{"compound": "SnB2TiSe6", "space_group": "R-3", "method": "DFT (PBEsol)", "formation energy per atom [eV/atom]": -0.3}
{"compound": "ordered Ta4CoSi0.5Ge0.5", "space_group": "P422, #89", "method": "DFT (PBEsol)", "formation energy per atom [eV/atom]": -0.4}
{"compound": "ZrTiGe", "space_group": "P4/nmm, #129", "method": "r2SCAN meta-GGA", "formation energy per atom [eV/atom]": -0.8}
{"compound": "ScCu4Al", "space_group": "F-43m, #216", "method": "HSE06 hybrid DFT", "remark": "doubtful: it includes the strain energy of another functional's geometry", "formation energy per atom [eV/atom]": -0.3}
{"compound": "Fr4CuBr3", "space_group": "Cmmm, #65", "method": "PET-MAD-S 1.6 (machine-learned potential)", "formation energy per atom [eV/atom]": -1.3}
{"compound": "NaZn2AlO4", "space_group": "I-42m", "method": "DFT-LDA", "formation energy per atom [eV/atom]": -2.2}
{"compound": "TaCu2Al", "space_group": "Fm-3m, #225", "method": "PET-OMat-S (machine-learned potential)", "formation energy per atom [eV/atom]": 0.0}
{"compound": "Mn2Sn", "space_group": "P4/nmm", "method": "HSE06 hybrid DFT", "remark": "doubtful", "formation energy per atom [eV/atom]": 0.0}
{"compound": "ordered Sr0.75Ba0.25S", "space_group": "Cmmm, #65", "method": "r2SCAN meta-GGA", "formation energy per atom [eV/atom]": -2.4}
{"compound": "IrIn2", "space_group": "C2/m, #12", "method": "MACE-MPA-0 (machine-learned potential)", "formation energy per atom [eV/atom]": -0.1}
{"compound": "CuAgSiSe3", "space_group": "P21, #4", "method": "PET-OMat-S (machine-learned potential)", "formation energy per atom [eV/atom]": -0.3}
{"compound": "ordered Y2Se1.5S0.5Te", "space_group": "C2, #5", "method": "DFT (PBEsol)", "formation energy per atom [eV/atom]": -1.8}
{"compound": "V2Pd", "space_group": "Fmmm", "method": "SCAN+rVV10", "formation energy per atom [eV/atom]": -0.2}
{"compound": "TaTiW2", "space_group": "P2/m, #10", "method": "SevenNet-0 (machine-learned potential)", "formation energy per atom [eV/atom]": -0.2}
{"compound": "SrCaTe2", "space_group": "P4/mmm", "method": "DFT (PBEsol)", "formation energy per atom [eV/atom]": -1.7}
{"compound": "Ag2NiAl3", "space_group": "P4/mmm", "method": "optB88-vdW", "formation energy per atom [eV/atom]": -0.2}
{"compound": "CaBe5P4", "space_group": "P-3m1, #164", "method": "r2SCAN meta-GGA", "formation energy per atom [eV/atom]": -0.5}
{"compound": "B2AlInPAs3", "space_group": "Cm", "method": "r2SCAN meta-GGA", "formation energy per atom [eV/atom]": 0.0}
{"compound": "MgThBr6", "space_group": "P-31m, #162", "method": "rVV10", "formation energy per atom [eV/atom]": -1.9}
{"compound": "Ta2Ti3Mn", "space_group": "R-3m, #166", "method": "r2SCAN meta-GGA", "formation energy per atom [eV/atom]": 0.0}
{"compound": "Ti4NiAl", "space_group": "I422", "method": "MACE-MPA-0 (machine-learned potential)", "formation energy per atom [eV/atom]": -0.2}
{"compound": "Mg2ZrO4", "space_group": "Pbam, #55", "method": "SOGGA", "formation energy per atom [eV/atom]": -2.9}
{"compound": "Mo3Rh2Ni", "space_group": "P-6m2", "method": "DFT-LDA", "remark": "doubtful: it includes the strain energy of another functional's geometry", "formation energy per atom [eV/atom]": 0.0}
{"compound": "InSbS2", "space_group": "P4/mmm, #123", "method": "PBEsol+D3(BJ)", "formation energy per atom [eV/atom]": -0.4}
{"compound": "ordered SrTe0.25Se0.75", "space_group": "Pmmm, #47", "method": "r2SCAN meta-GGA", "formation energy per atom [eV/atom]": -2.3}
{"compound": "K2Li2SrP2", "space_group": "R-3m, #166", "method": "DFT (PBEsol)", "formation energy per atom [eV/atom]": -0.6}
{"compound": "Sc3Al2GaN6", "space_group": "P3m1, #156", "method": "r²SCAN+D3(BJ)", "formation energy per atom [eV/atom]": -1.6}
{"compound": "Co6SiGe2", "space_group": "P-62m", "method": "r2SCAN meta-GGA", "remark": "doubtful", "formation energy per atom [eV/atom]": -0.1}
{"compound": "RbCaAs", "space_group": "P4/nmm, #129", "method": "optPBE-vdW", "formation energy per atom [eV/atom]": -0.9}
{"compound": "Zr2Ru3PtSi3", "space_group": "Amm2, #38", "method": "r2SCAN meta-GGA", "formation energy per atom [eV/atom]": -0.8}
{"compound": "In2AlSb3", "space_group": "P3m1, #156", "method": "r2SCAN meta-GGA", "formation energy per atom [eV/atom]": -0.2}
{"compound": "HfNi4", "space_group": "I4/m, #87", "method": "rev-vdW-DF2", "formation energy per atom [eV/atom]": -0.3}